Calculated properties

Task: estimate the PBEsol ΔSCF on r2SCAN+rVV10 geometries result for a C atom (in C9H21O3Ti; bonded to H, O and 2 C; one of 3 alike) of the adsorbed product of the step O-H* + Ti(OiPr)4 → O-Ti(OiPr)3* + iPrOH on Ge(100)-(2×1), with one OH and one H on each dimer, and every OH on the same side of the row (coverage 0.78 per nm²) (remark: its lab check passed, but had no case like this; the product may have lower forms).
Answer: C 1s core-level binding energy (CLBE, from the surface's pre-adsorption vacuum level, aligned to one measured peak) 291.27 eV

Q: What does HSE06 ΔSCF on r2SCAN+rVV10 geometries give for a C atom (in C3H6O2; bonded to 2 H and 2 C) of reacted EtCOOH (turned into C4H9O2 (with CH3 from the slab, on Si)) on amorphous SiO2 with surface densities of 2.1 OSi(CH3)3 and 2.1 OH per nm² (areal coverage of 0.69 per square nanometer) (remark: its lab check passed, but had no case like this; one small patch, and a learned potential made the glass; the surface is metastable, as it has a lower form; other products may be lower)?
A: The C 1s core-level binding energy (CLBE, from the surface's pre-adsorption vacuum level, aligned to one measured peak) is 289.61 eV.

Q: What does HSE06 ΔSCF on r2SCAN+rVV10 geometries give for a C atom (in C12H9Co2O6; bonded to C and 2 Co, and to Si of the surface) of reacted dicobalt hexacarbonyl tert-butylacetylene (split into C12H9Co2O6 (on N and Si) and H (on N)) on bare β-Si3N4(0001) (coverage 0.67 per nm²) (remark: its lab check passed, but had no case like this; the surface is metastable, as it has a lower form; other products may be lower)?
A: The C 1s core-level binding energy (CLBE, from the surface's pre-adsorption vacuum level, aligned to one measured peak) is 288.85 eV.

Q: What does RPBE ΔSCF on r2SCAN+rVV10 geometries give for a C atom (bonded to 2 H, N and C; one of 4 alike) of intact adsorbed SiH2(NEt2)2 on bare Ru(0001) (coverage 0.63 per nm²) (remark: its lab check passed, but had no case like this; at best metastable, as a reacted form is lower)?
A: The C 1s binding energy (referenced to the Fermi level, calibrated to one measured line) is 285.13 eV.

Task: estimate the PBEsol ΔSCF on r2SCAN+rVV10 geometries result for a C atom (in C5H7O2; bonded to H and 2 C) of reacted acetylacetone (enol) (split into C5H7O2 (on Zr) and H (on O)) on bare monoclinic ZrO2(001) (coverage 0.93 per nm²) (remark: its lab check passed, but had no case like this; the surface is metastable, as it has a lower form; other products may be lower).
Answer: C 1s core-level binding energy (CLBE, from the surface's pre-adsorption vacuum level, aligned to one measured peak) 290.36 eV

Q: What does PBEsol ΔSCF on r2SCAN+rVV10 geometries give for a C atom (in C5H4; bonded to H and 2 C, and to 2 W of the surface; one of 2 alike) of the adsorbed product of the step C5H5* → C5H4* + H* (earlier: Cp is adsorbed alone) on pristine tungsten (110) substrate (areal coverage of 0.88 per square nanometer) (remark: its lab check passed, but had no case like this; the product may have lower forms)?
A: The C 1s binding energy (referenced to the Fermi level, calibrated to one measured line) is 284.92 eV.

Q: What does r2SCAN ΔSCF on r2SCAN+rVV10 geometries give for a C atom (in C2H5Al; bonded to 3 H and C) of the adsorbed product of the step O-H* + O-AlEt2* → (O)2AlEt* + C2H6 (earlier: AlEt3 monomer binds at O-H and loses Et as C2H6) on amorphous Ta2O5 with 4.7 OH per nm² (coverage 0.79 per nm²) (remark: its lab check passed, but had no case like this; one small patch, and a learned potential made the glass; the surface is metastable, as it has a lower form; the product may have lower forms)?
A: The C 1s core-level binding energy (CLBE, from the surface's pre-adsorption vacuum level, aligned to one measured peak) is 289.06 eV.

Q: What does HSE06 ΔSCF on r2SCAN+rVV10 geometries give for a C atom (bonded to 2 H and 2 C; one of 2 alike) of intact adsorbed Ru(EtCp)2 on adsorbate-free (100) surface of Si0.5Ge0.5 with p(2×2)-ordered tilted dimers (areal coverage of 0.82 per square nanometer) (remark: its lab check passed, but had no case like this; one random arrangement of the alloy; partly dissociated, with a bond stretched by over 18%)?
A: The C 1s core-level binding energy (CLBE, from the surface's pre-adsorption vacuum level, aligned to one measured peak) is 290.07 eV.

Q: What does r2SCAN ΔSCF on r2SCAN+rVV10 geometries give for a C atom (bonded to 2 H, C and S) of intact adsorbed BuSH on pristine cobalt (0001) substrate (areal coverage of 1.19 per square nanometer) (remark: its lab check passed, but had no case like this; at best metastable, as a reacted form is lower)?
A: The C 1s binding energy (referenced to the Fermi level, calibrated to one measured line) is 285.08 eV.

Task: estimate the r2SCAN ΔSCF on r2SCAN+rVV10 geometries result for a C atom (bonded to 3 H and Al; one of 2 alike) of intact adsorbed AlMe2(OiPr) on clean m-HfO2(001) (areal coverage of 0.95 per square nanometer) (remark: its lab check passed, but had no case like this; the surface is metastable, as it has a lower form; at best metastable, as a reacted form is lower; a bond of the surface opens).
Answer: C 1s core-level binding energy (CLBE, from the surface's pre-adsorption vacuum level, aligned to one measured peak) 288.49 eV

Q: What does r2SCAN ΔSCF on r2SCAN+rVV10 geometries give for a C atom (bonded to H and 2 C, and to Ir of the surface; one of 3 alike) of intact adsorbed HfCp(NMe2)3 on pristine iridium (111) substrate (areal coverage of 0.98 per square nanometer) (remark: its lab check passed, but had no case like this; partly dissociated, with a bond stretched by over 18%)?
A: The C 1s binding energy (referenced to the Fermi level, calibrated to one measured line) is 283.61 eV.

Task: estimate the HSE06 ΔSCF on r2SCAN+rVV10 geometries result for a C atom (bonded to 3 H and C) of intact adsorbed butanal on hydroxylated anatase TiO2(001), with 4.7 terminal OH per nm² (coverage 0.78 per nm²) (remark: the real surface's full reconstruction is left out; at best metastable, as a reacted form is lower; a bond of the surface opens).
Answer: C 1s core-level binding energy (CLBE, from the surface's pre-adsorption vacuum level, aligned to one measured peak) 290.56 eV